According to HSE06 ΔSCF on HSE06+D3(BJ) geometries, an O atom (bonded to 3 Hf at 1.96 to 2.24 Å; 1.9 Å from the defect's centre; 3.8 Å into the amorphous HfO2 from the interface) at an O vacancy (charge +2; 4.2 Å into the amorphous HfO2 from the interface) in a stack of HfO2 (amorphous) on WSe2 (monolayer) (remark: atoms' shifts narrowly missed their lab check; one small model of the interface; atoms move off their sites) has an O 1s BE shift (reference: mean peak position inside the amorphous HfO2, defect absent) of 0.44 eV.

At the RPBE ΔSCF on r2SCAN+rVV10 geometries level, an O atom (bonded to C; O-C 1.17 Å; one of 6 alike) of intact adsorbed Co2(CO)8 on bare Cu(111) slab (coverage 1.14 per nm²) (remark: not checked against measurements; at best metastable, as a reacted form is lower) shows a core-level O 1s binding-energy shift (relative to O bonded to C in gaseous Co2(CO)8, a weighted mean over 7 such atoms, after adding the adsorbate-free surface's work function) of -3.29 eV.

According to r2SCAN ΔSCF on r2SCAN+rVV10 geometries, an O atom (in HMnO; bonded to H and Mn; accepting an H bond from O) of the adsorbed product of the step O-Mn(EtCp)* + H2O → O-Mn(OH)* + EtCpH (earlier: Mn(EtCp)2 binds at O-H and loses EtCp as EtCpH) on α-cristobalite SiO2(101) slab with single (Q3) silanols at a coverage of 4.9 nm⁻² (coverage 0.61 per nm²) (remark: not checked against measurements; the product may have lower forms) has a ΔBE(O 1s) vs. gas-phase H2O (reference O bonded to 2 H) of -2.32 eV, a ΔBE_initial(O 1s) vs. O bonded to 2 H in H2O(g) of 0.10 eV and a final-state component ΔE_final of the O 1s shift from O bonded to 2 H in H2O gas of -2.42 eV.

According to r2SCAN ΔSCF, an O atom (neighbours Zn at 1.97 Å (which has 4 O), In at 2.02 Å (5 O), Zn at 2.04 Å (5 O); 3.74 Å from the defect) at an O vacancy (charge 0; the missing O was bonded to 1 In and 3 Zn; nearest metals Zn at 1.9 Å, In at 2.2 Å, Zn at 2.3 Å, Zn at 2.3 Å and In at 3.3 Å) in amorphous indium zinc oxide with an atomic In:Zn ratio of 2:1 (remark: not checked against measurements; a learned potential made the glass; includes a lasting rearrangement of the glass) has an O 1s BE shift vs. mean O BE of the defect-free film of -0.17 eV.

At the HSE06 ΔSCF on r2SCAN geometries level, an O atom (of a hydroxyl; neighbours In at 2.08 Å (which has 5 O), In at 2.24 Å (6 O); H at 0.990 Å; 0.99 Å from the defect) at interstitial H (charge -1; as a hydroxyl; nearest metals In at 2.6 Å, In at 2.6 Å, In at 3.0 Å, In at 3.0 Å and Ga at 3.2 Å) in amorphous In-Ga oxide (In:Ga = 3:1) (remark: a learned potential made the glass; it may ionize in a larger cell; metals trap two of the electrons, and in HSE06 such forms are almost never as stable as charge +1; includes a lasting rearrangement of the glass; without the cell's charged background, about 0.2 eV higher per unit of positive charge) shows an O 1s BE shift vs. mean O BE of the defect-free film of 0.89 eV.

At the PBEsol ΔSCF on HSE06 geometries level, an O atom (bonded to 1 Ga at 1.84 Å, 1 Zn at 2.04 Å and 1 In at 2.16 Å; 2.7 Å from the defect's centre; 1.7 Å into the amorphous InGaZnO4 from the interface) at an O vacancy (charge 0; 3.9 Å into the amorphous InGaZnO4 from the interface) in a stack of amorphous Al2O3/amorphous InGaZnO4 heterostructure (remark: atoms' shifts narrowly missed their lab check; one small model of the interface; includes a wider rearrangement of the stack) shows an O 1s BE shift (reference: mean peak position inside the amorphous InGaZnO4, defect absent) of 0.10 eV, an O 1s core-level shift in the initial-state approximation, relative to the average for atoms inside the amorphous InGaZnO4 in the absence of the defect of 0.15 eV and a ΔBE(O 1s), final-state component, w.r.t. avg. BE inside defect-free a-InGaZnO4 of -0.05 eV.

At the LAK ΔSCF on r2SCAN geometries level, an O atom (neighbours Zn at 2.09 Å (which has 4 O), In at 2.13 Å (6 O), In at 2.15 Å (5 O), In at 2.23 Å (6 O); 3.03 Å from the defect) at interstitial H (charge -1; as H on metal; nearest metals Zn at 1.7 Å, In at 2.0 Å, Ga at 3.0 Å, In at 3.3 Å and Zn at 3.4 Å) in amorphous indium gallium zinc oxide with an atomic ratio of In:Ga:Zn = 3:2:1 (remark: not checked against measurements; a learned potential made the glass; usually not the lowest form at this charge; includes a lasting rearrangement of the glass; without the cell's charged background, about 0.2 eV higher per unit of positive charge) shows an O 1s BE shift vs. mean O BE of the defect-free film of -0.73 eV.

At the r2SCAN ΔSCF level, an O atom (neighbours Zn at 1.99 Å (which has 5 O), Zn at 2.01 Å (4 O), Zn at 2.07 Å (4 O), In at 2.09 Å (6 O); 2.42 Å from the defect) at interstitial H (charge -1; as H on metal; nearest metals Zn at 1.6 Å, In at 1.9 Å, Zn at 2.7 Å, Zn at 3.0 Å and Zn at 3.1 Å) in amorphous In-Zn oxide (In:Zn = 1:3) (remark: not checked against measurements; a learned potential made the glass; usually not the lowest form at this charge; without the cell's charged background, about 0.2 eV higher per unit of positive charge) shows an O 1s BE shift vs. mean O BE of the defect-free film of -0.72 eV.

At the HSE06 ΔSCF on r2SCAN geometries level, Ge on Y's site next to interstitial H in cubic Y2O3 (space group Ia-3) (charge +2, on the Y site with 6 O at 2.25 to 2.33 Å, atom: O with 1 H at 0.99 Å, 3 Y at 2.28 to 2.33 Å and 1 O at 2.61 Å, 1.0 Å from the defect) (remark: such values missed their lab check) shows an O 1s core-level binding energy shift from the defect-free crystal of 2.65 eV.

According to HSE06 ΔSCF on r2SCAN geometries, an O atom (of a hydroxyl; neighbours Ga at 1.85 Å (which has 4 O), Ga at 1.87 Å (4 O); H at 1.053 Å; 1.05 Å from the defect) at interstitial H (charge +1; as a hydroxyl; nearest metals Ga at 2.2 Å, Ga at 2.4 Å, Ga at 2.6 Å, Ga at 3.1 Å and Zn at 3.3 Å) in amorphous Ga-Zn oxide (Ga:Zn = 2:1) (remark: a learned potential made the glass; without the cell's charged background, about 0.2 eV higher per unit of positive charge) has an O 1s BE shift vs. mean O BE of the defect-free film of 1.18 eV.

According to HSE06 ΔSCF on r2SCAN geometries, an O atom (neighbours Ga at 1.89 Å (which has 4 O), Ga at 1.93 Å (4 O), Ga at 1.94 Å (4 O); 2.22 Å from the defect) at an O vacancy (charge +2; the missing O was bonded to 3 Ga; nearest metals Ga at 2.2 Å, Ga at 2.3 Å, Ga at 2.4 Å, Ga at 2.9 Å and Ga at 3.3 Å) in amorphous gallium zinc oxide with an atomic Ga:Zn ratio of 5:1 (remark: not checked against measurements; a learned potential made the glass; without the cell's charged background, about 0.2 eV higher per unit of positive charge) has an O 1s BE shift vs. mean O BE of the defect-free film of 1.11 eV.

According to HSE06 ΔSCF, an O atom (bonded to 3 Si at 1.75 to 1.92 Å; 4.7 Å from the defect's centre; 0.7 Å into the amorphous Si4O5N2 from the interface) at an N vacancy (charge +1; 1.6 Å into the amorphous Si4O5N2 from the interface) in a stack of Si4O5N2-on-silicon system with (001) substrate orientation (remark: atoms' shifts narrowly missed their lab check; one small model of the interface) has an O 1s BE shift (reference: mean peak position inside the amorphous Si4O5N2, defect absent) of 1.27 eV.

At the LAK ΔSCF on r2SCAN geometries level, an O atom (neighbours Ga at 1.86 Å (which has 5 O), Ga at 2.01 Å (5 O), In at 2.11 Å (5 O); H at 2.21 Å; 2.21 Å from the defect) at an O vacancy with one H 2.6 Å away (charge -1; as H on metal; the missing O was bonded to 1 In, 1 Ga and 1 Zn; the metals nearest to the vacant site are In at 1.5 Å, Ga at 1.6 Å, Ga at 2.6 Å, Ga at 3.5 Å and Ga at 3.6 Å) in non-crystalline InGaZnO4 (remark: not checked against measurements; a learned potential made the glass; the structure isn't a minimum in HSE06; metals trap two of the electrons, and in HSE06 such forms are almost never as stable as charge +1; without the cell's charged background, about 0.2 eV higher per unit of positive charge) shows an O 1s BE shift vs. mean O BE of the defect-free film of -0.95 eV.

According to HSE06 ΔSCF on r2SCAN geometries, the O atom (of those within 4 Å) whose 1s level changes most at interstitial H (charge -1) in amorphous In-Ga-Zn oxide (In:Ga:Zn = 1:3:2) (remark: not checked against measurements; a learned potential made the glass; without the cell's charged background, about 0.2 eV higher per unit of positive charge; some sites aren't minima in HSE06; some sites include a lasting rearrangement of the glass; most sites probably have a lower form) has a mean O 1s core-level binding-energy shift over 31 sites (relative to the O mean in the defect-free film) of -0.33 eV, an O 1s core-level binding energy shift relative to the O average in the defect-free film (minimum over 31 sites) of -1.14 eV, an O 1s core-level binding energy shift relative to the O average in the defect-free film (maximum over 31 sites) of 0.33 eV, a relative O 1s binding energy (O mean in the defect-free film set to zero), mean across the 8 sites with 2 Ga + 1 Zn coordination of 0.01 eV, a relative O 1s binding energy (O mean in the defect-free film set to zero), mean across the 3 sites with 2 Ga + 2 Zn coordination of -0.06 eV and a ΔEB(O 1s) relative to the O average in the defect-free film (mean of the 3 sites coordinated to 1 In, 2 Ga and 1 Zn) of 0.00 eV.

According to r2SCAN ΔSCF, the Al_Si–Al_Si pair in HfSiO4 (space group I41/amd, No. 141) (charge 0, atom: O with 1 O at 1.49 Å, 1 Al at 1.85 Å and 1 Hf at 2.12 Å, 1.9 Å from the defect) (remark: such values missed their lab check; less sure, as charge may have moved towards the hole) has an O 1s core-level binding energy shift from the defect-free crystal of 2.37 eV and a final-state term of the O 1s CLS (referenced to the defect-free bulk) of -0.40 eV.

According to r2SCAN ΔSCF, an O atom (bonded to 1 Al at 1.79 Å and 1 Ta at 1.87 Å with an angle of 144°; bonded to the added Al; 2.0 Å into the amorphous Ta2O5 from the electrode's outer plane) at Al on Ti's site (0.3 Å outside the electrode's outer plane) in a stack of amorphous Ta2O5 layer between (001)-oriented TiN electrodes with an additional 5.2 oxygen atoms per square nanometre (remark: atoms' shifts narrowly missed their lab check; one small model of the interface) has a XPS binding-energy shift of O 1s from the same atom's defect-free value of 0.15 eV.